Calculated properties

Q: What does DFT-r2SCAN give for ordered Sr$_{0.5}$Ca$_{1.5}$ZnN$_2$ in Amm2 (biaxial ε$_∥$ = -0.75%, (001) plane)?
A: The energy relative to the unstrained structure is 1.126 meV atom⁻¹ and the avg. in-plane stress (+ = tension) is -1.275 GPa.